DFT (PBEsol) gives Fe (Im-3m, #229) ([110] tensile deformation with full transverse and shear relaxation) (remark: past the first instability in PBEsol) a net magnetic moment M per 1-atom cell at tensile strain ε = 15% of 2.3 μ_B, a net magnetic moment M per 1-atom cell at tensile strain ε = 17.5% of 2.35 μ_B, a net magnetic moment M per 1-atom cell at tensile strain ε = 20% of 2.4 μ_B, a net magnetic moment M per 1-atom cell at tensile strain ε = 22.5% of 2.43 μ_B, a net magnetic moment M per 1-atom cell at tensile strain ε = 25% of 2.45 μ_B and a net magnetic moment M per 1-atom cell at tensile strain ε = 27.5% of 2.47 μ_B.